Simulation summary

With HSE06, we obtain for KO6Rb3Rh2 (space group C2/m) a theoretical least direct gap of 2.14 eV.
Calculations on SnTe6Tl2U2 (space group C2/m) with HSE06 yield a theoretical least direct gap of 1.16 eV.
Calculations on Ba2LaGaTe5 (space group Cmc21) with r2SCAN+rVV10 yield a theoretical least direct gap of 0.65 eV and a theoretical band gap with spin-orbit coupling of 0.44 eV.
With HSE06, we obtain for Cl8Ge2SnZn (space group P-1) a theoretical least direct gap of 4.02 eV, a theoretical band gap with spin-orbit coupling of 3.74 eV and a theoretical least direct gap with spin-orbit coupling of 3.97 eV.
Calculations on Cs3HTe (space group Pm-3m) with HSE06 yield a theoretical least direct gap of 3.18 eV, a theoretical band gap with spin-orbit coupling of 2.94 eV and a theoretical least direct gap with spin-orbit coupling of 2.94 eV.
With HSE06, we obtain for manganese orthovanadate (space group Cmce) a theoretical least direct gap of 3.06 eV.
With r2SCAN+rVV10, we obtain for Cl9K2O2Pr4 (space group P2_1/m) (remark: 4f levels left out) a theoretical least direct gap of 0.78 eV.
Calculations on Cl4K3Tl (space group I4/mmm) with HSE06 yield a theoretical least direct gap of 4.43 eV, a theoretical band gap with spin-orbit coupling of 3.80 eV and a theoretical least direct gap with spin-orbit coupling of 3.80 eV.